First-principles data

When B2 IrAl is calculated with LDA (remark: doubtful), the average Fermi velocity is 4.277 10⁵ m/s.
When Hf2FeIn [P4/mmm, tetragonal] is calculated with LDA (remark: doubtful), the average Fermi velocity is 2.247 10⁵ m/s.